Simulation summary

RPBE + harmonic transition-state theory on rescaled r²SCAN geometries and vibrations run on OsAl in Pm-3m, migration of the nitrogen interstitial (remark: not checked against measurements) finished: log₁₀[D(100 °C)/(m² s⁻¹)] = -26.5, log₁₀[D(400 °C)/(m² s⁻¹)] = -17.4, log₁₀[D(800 °C)/(m² s⁻¹)] = -13.1, effective activation energy of diffusivity, −kB d(ln D)/d(1/T), at 400 °C = 1.53 eV, log10 of the diffusion pre-exponential factor D0 (m²/s) at 400 °C = -5.9
RPBE + harmonic transition-state theory on rescaled r²SCAN geometries and vibrations run on Ir in Fm-3m, migration of the carbon interstitial (remark: the same calculation in r2SCAN missed its lab check on diffusivities) finished: log₁₀[D(100 °C)/(m² s⁻¹)] = -26.5, log₁₀[D(400 °C)/(m² s⁻¹)] = -17.4, log₁₀[D(800 °C)/(m² s⁻¹)] = -13.2, effective activation energy of diffusivity, −kB d(ln D)/d(1/T), at 400 °C = 1.51 eV, log10 of the diffusion pre-exponential factor D0 (m²/s) at 400 °C = -6.2
PBEsol + harmonic transition-state theory on rescaled r²SCAN geometries and vibrations run on one hydrogen atom introduced into the amorphous W2N structure, mean across supercells, quantum tunneling not included (remark: not checked against measurements; the glass itself settled at a site, which makes this unsure; for H in metallic glasses such barriers are mostly above the measured ones; a learned potential made the glass; may be off by several orders of magnitude) finished: common logarithm of the diffusion coefficient D (m² s⁻¹) at 25 °C = -23.4, common logarithm of the diffusion coefficient D (m² s⁻¹) at 100 °C = -20.0, common logarithm of the diffusion coefficient D (m² s⁻¹) at 400 °C = -13.9
PBEsol + harmonic transition-state theory on rescaled r²SCAN geometries and vibrations run on one nitrogen atom introduced into the amorphous Ta4N5 structure, mean across supercells, quantum tunneling not included (remark: not checked against measurements; the glass itself settled at a site, which makes this unsure; a most stable site has a host atom moved to another place, and a lower one may have been missed; an unconverged hop may be higher; exchange with the host's own atoms wasn't searched, and may be easier; for H in metallic glasses such barriers are mostly above the measured ones; a learned potential made the glass; may be off by several orders of magnitude) finished: common logarithm of the diffusion coefficient D (m² s⁻¹) at 25 °C = -66.9, common logarithm of the diffusion coefficient D (m² s⁻¹) at 100 °C = -54.7, common logarithm of the diffusion coefficient D (m² s⁻¹) at 400 °C = -33.2
RPBE + harmonic transition-state theory on rescaled r²SCAN geometries and vibrations run on IrAl in Pm-3m, migration of the phosphorus interstitial (remark: not checked against measurements; the real crystal is probably full of vacancies, unlike this ideal one; the small cell strains the interstitial, raising its energy; the small cell strains the saddle, raising its energy; most of the impurity would be trapped at vacancies, so a measured diffusivity would be lower) finished: log₁₀[D(100 °C)/(m² s⁻¹)] = -15.0, log₁₀[D(400 °C)/(m² s⁻¹)] = -11.4, log₁₀[D(800 °C)/(m² s⁻¹)] = -9.7, effective activation energy of diffusivity, −kB d(ln D)/d(1/T), at 400 °C = 0.60 eV, log10 of the diffusion pre-exponential factor D0 (m²/s) at 400 °C = -6.9
r²SCAN+rVV10 + harmonic transition-state theory on rescaled r²SCAN geometries and vibrations run on TaSi2 in P6222, F migration by the interstitial mechanism, in the fastest direction, nearly isotropic (remark: not checked against measurements; most of the impurity would be trapped at vacancies, so a measured diffusivity would be lower) finished: log₁₀[D(100 °C)/(m² s⁻¹)] = -14.4, log₁₀[D(400 °C)/(m² s⁻¹)] = -10.9, log₁₀[D(800 °C)/(m² s⁻¹)] = -9.3, effective activation energy of diffusivity, −kB d(ln D)/d(1/T), at 400 °C = 0.56 eV, log10 of the diffusion pre-exponential factor D0 (m²/s) at 400 °C = -6.7
r²SCAN + harmonic transition-state theory run on TaN in P-6m2, migration of the carbon interstitial, direction of highest diffusivity, parallel to the (001) plane, at equilibrium C replaces one N and pushes it off its site (remark: not checked against measurements; a lower path may have been missed; most of the impurity would be trapped at vacancies, so a measured diffusivity would be lower) finished: log₁₀[D(100 °C)/(m² s⁻¹)] = -43.1, log₁₀[D(400 °C)/(m² s⁻¹)] = -26.9, log₁₀[D(800 °C)/(m² s⁻¹)] = -19.3, effective activation energy of diffusivity, −kB d(ln D)/d(1/T), at 400 °C = 2.70 eV, log10 of the diffusion pre-exponential factor D0 (m²/s) at 400 °C = -6.7
PBEsol + harmonic transition-state theory on rescaled r²SCAN geometries and vibrations run on Ni3Si in Pm-3m, migration of the boron interstitial (remark: not checked against measurements; most of the impurity would be trapped at vacancies, so a measured diffusivity would be lower) finished: log₁₀[D(100 °C)/(m² s⁻¹)] = -25.9, log₁₀[D(400 °C)/(m² s⁻¹)] = -16.7, log₁₀[D(800 °C)/(m² s⁻¹)] = -12.4, effective activation energy of diffusivity, −kB d(ln D)/d(1/T), at 400 °C = 1.53 eV, log10 of the diffusion pre-exponential factor D0 (m²/s) at 400 °C = -5.3
r²SCAN+rVV10 + harmonic transition-state theory on rescaled r²SCAN geometries and vibrations run on TiSi2 in Cmcm, migration of the oxygen interstitial, [010] direction, where diffusivity is lowest (remark: not checked against measurements; most of the impurity would be trapped at vacancies, so a measured diffusivity would be lower; reaching this path from the most stable site may cost more) finished: log₁₀[D(100 °C)/(m² s⁻¹)] = -20.8, log₁₀[D(400 °C)/(m² s⁻¹)] = -14.1, log₁₀[D(800 °C)/(m² s⁻¹)] = -11.1, effective activation energy of diffusivity, −kB d(ln D)/d(1/T), at 400 °C = 1.10 eV, log10 of the diffusion pre-exponential factor D0 (m²/s) at 400 °C = -5.9
PBEsol + harmonic transition-state theory on rescaled r²SCAN geometries and vibrations run on Pd2Si in P-62m, migration of the oxygen interstitial, fastest direction: [001] (remark: not checked against measurements; one saddle of the network is mostly a move of host atoms, with an assumed prefactor; reaching this path from the most stable site may cost more) finished: log₁₀[D(100 °C)/(m² s⁻¹)] = -19.8, log₁₀[D(400 °C)/(m² s⁻¹)] = -13.9, log₁₀[D(800 °C)/(m² s⁻¹)] = -11.2, effective activation energy of diffusivity, −kB d(ln D)/d(1/T), at 400 °C = 0.96 eV, log10 of the diffusion pre-exponential factor D0 (m²/s) at 400 °C = -6.7
PBEsol + harmonic transition-state theory on rescaled r²SCAN geometries and vibrations run on NbAl3 in I4/mmm, F migration by the interstitial mechanism, in the fastest direction, within the (001) plane (remark: not checked against measurements; a lower path may have been missed; the barrier differs much at the rougher settings that chose the path) finished: log₁₀[D(100 °C)/(m² s⁻¹)] = -11.7, log₁₀[D(400 °C)/(m² s⁻¹)] = -9.4, log₁₀[D(800 °C)/(m² s⁻¹)] = -8.3, effective activation energy of diffusivity, −kB d(ln D)/d(1/T), at 400 °C = 0.38 eV, log10 of the diffusion pre-exponential factor D0 (m²/s) at 400 °C = -6.5
r²SCAN + harmonic transition-state theory run on Mo3Al in Pm-3n, migration of the oxygen interstitial (remark: not checked against measurements) finished: log₁₀[D(100 °C)/(m² s⁻¹)] = -12.7, log₁₀[D(400 °C)/(m² s⁻¹)] = -10.0, log₁₀[D(800 °C)/(m² s⁻¹)] = -8.8, effective activation energy of diffusivity, −kB d(ln D)/d(1/T), at 400 °C = 0.44 eV, log10 of the diffusion pre-exponential factor D0 (m²/s) at 400 °C = -6.7
PBEsol + harmonic transition-state theory on rescaled r²SCAN geometries and vibrations run on Ni3Al in Pm-3m, migration of the oxygen interstitial (remark: not checked against measurements; run without spin, though r2SCAN would give the crystal moments) finished: log₁₀[D(100 °C)/(m² s⁻¹)] = -18.5, log₁₀[D(400 °C)/(m² s⁻¹)] = -13.1, log₁₀[D(800 °C)/(m² s⁻¹)] = -10.6, effective activation energy of diffusivity, −kB d(ln D)/d(1/T), at 400 °C = 0.89 eV, log10 of the diffusion pre-exponential factor D0 (m²/s) at 400 °C = -6.4
RPBE + harmonic transition-state theory on rescaled r²SCAN geometries and vibrations run on Mo in Im-3m, migration of the bromine interstitial (remark: not checked against measurements; the small cell strains the interstitial, raising its energy; the small cell strains the saddle, raising its energy; rough, as the barrier is comparable to kT; most of the impurity would be trapped at vacancies, so a measured diffusivity would be lower) finished: log₁₀[D(100 °C)/(m² s⁻¹)] = -8.6, log₁₀[D(400 °C)/(m² s⁻¹)] = -8.3, log₁₀[D(800 °C)/(m² s⁻¹)] = -8.2, effective activation energy of diffusivity, −kB d(ln D)/d(1/T), at 400 °C = 0.04 eV, log10 of the diffusion pre-exponential factor D0 (m²/s) at 400 °C = -8.0
r²SCAN + harmonic transition-state theory run on W in Pm-3n, migration of the fluorine interstitial (remark: not checked against measurements) finished: log₁₀[D(100 °C)/(m² s⁻¹)] = -14.8, log₁₀[D(400 °C)/(m² s⁻¹)] = -11.2, log₁₀[D(800 °C)/(m² s⁻¹)] = -9.5, effective activation energy of diffusivity, −kB d(ln D)/d(1/T), at 400 °C = 0.59 eV, log10 of the diffusion pre-exponential factor D0 (m²/s) at 400 °C = -6.7
PBEsol + harmonic transition-state theory on rescaled r²SCAN geometries and vibrations run on one oxygen atom introduced into the amorphous Ta50C25N25 structure, mean across supercells, quantum tunneling not included (remark: not checked against measurements; a saddle's energy may be too low, if the glass itself settled; a most stable site has a host atom moved to another place, and a lower one may have been missed; mostly host atoms move at a saddle, so the prefactor is poor; for H in metallic glasses such barriers are mostly above the measured ones; a learned potential made the glass; may be off by several orders of magnitude) finished: common logarithm of the diffusion coefficient D (m² s⁻¹) at 25 °C = -49.7, common logarithm of the diffusion coefficient D (m² s⁻¹) at 100 °C = -41.1, common logarithm of the diffusion coefficient D (m² s⁻¹) at 400 °C = -25.7